Calculated properties

[WC] PdZn3 (space group C2/m), neutral V_Zn (site 3 of 3), 32-atom cell: density of states N(E) averaged over approximately EF ± 0.4 eV = 0.306 states/eV per atom
[rVV10] ZrSn3Se8 (space group P-1), I_Se (site 1 of 4), 1 in 16: ΔE_sub = -0.74 eV
[GGA-PBEsol] LiCu2AgZrSe4 (space group P-42m): theoretical energy band gap = 1.33 eV
[LDA] TiRh6Al5 (space group Cmmm) (remark: doubtful: it includes the strain energy of another functional's geometry): formation energy per atom = -1.07 eV/atom
[r2SCAN+D3(BJ)] InGaBAs3 (space group P1): theoretical width of the largest electronic gap close to EF = 0.216 eV, theoretical energy of the lowest unoccupied state relative to the highest occupied state = 0.216 eV
[LDA] K2SbBr5 (space group C2), (100) surface, 11.8 Å film: CBM depth below vacuum = 4.02 eV
[r²SCAN] purple plague (AuAl2): lattice parameter a = 6.007 Å [observed: a = 6 Å (face-centred cubic)]
[GGA-PBEsol] Mg3VRh4 (space group P4/mmm): theoretical energy band gap = 0.00 eV
[GW (G0W0@r2SCAN)] CaGa4O7 (space group C2/c), S_O (site 1 of 4), 1 in 14: theoretical width of the largest electronic gap close to EF = 3.942 eV, theoretical energy of the lowest unoccupied state relative to the highest occupied state = 3.942 eV
[r²SCAN] YLuO3 (space group Cm), Ba substituting for Lu (site 2 of 3), 1 in 6: total spin magnetic moment of the cell = 1 μ_B, largest on-site spin moment = 0.484 μ_B
[MACE-MPA-0 (machine-learned potential)] Fe2CoNiPt2 (space group Amm2): cell volume per atom = 13.1 Å³ per atom
[WC] ordered Ta0.5Nb0.5C (space group R-3m), N_C (next to 6 Ta), 25% N: density of states N(E) averaged over approximately EF ± 0.4 eV = 0.335 states/eV per atom
[SevenNet-l3i5 (machine-learned potential)] cubic Laves phase YCo2 (space group Fd-3m), Hf substituting for Y, 1 in 8: ΔE_sub = -0.45 eV
[HSE12s] Pt2Al3 (space group P-3m1), Pb_Al (11-fold site), 1 in 27: density of states N(E) averaged over approximately EF ± 0.4 eV = 0.159 states/eV per atom
[HSEsol] AuInSb (11-20) surface (space group P3m1), 6.1 Å film: density of states N(E) averaged over approximately EF ± 0.2 eV = 0.273 states/eV per atom
[SevenNet-l3i5 (machine-learned potential)] CuSnSbSe3 (100) surface (space group P21/m), 8.1 Å film: surface energy = 0.10 J/m^2
[r²SCAN] ordered Sr0.5Ca0.5Pd2In (space group P-6m2), neutral V_Pd (11-fold site), 32-atom cell, from the pure elements: defect formation energy = 1.15 eV
[HSE] LuZn2 (110) surface (space group Imma), 7.3 Å film (remark: doubtful: it includes the strain energy of another functional's geometry): surface energy = 1.45 J/m^2
[HSE] RuPt4Pd3 (100) surface (space group I4/mmm), 9.7 Å film: E_vac − EF = 5.34 eV
[WC] LaVO4 (space group I41/a), (001) surface, 8.9 Å film: CBM depth below vacuum = 3.63 eV
[r²SCAN] MgTiPd14 (space group P4/mmm): density of states N(E) averaged over approximately EF ± 0.4 eV = 0.993 states/eV per atom
[GGA-PBEsol] ordered MgGa2Sn0.5Ge0.5N4 (space group Amm2): energy at which optical absorption first reaches 10 per micrometre = 2.979 eV, optical reflectivity at a wavelength of 589 nm = 20.41 %, n(589 nm) = 2.622, 589 nm extinction coefficient = 0.245, n(193 nm) = 2.452, 193 nm extinction coefficient = 1.382
[MACE-MPA-0 (machine-learned potential)] TaRuNi4 (space group F-43m), neutral Ru-on-Ta antisite, 24-atom cell, from the pure elements: defect formation energy = 2.10 eV
[r²SCAN] HfTaW2Si2 (110) surface (space group Fmm2), 6.5 Å film: theoretical energy band gap = 0.00 eV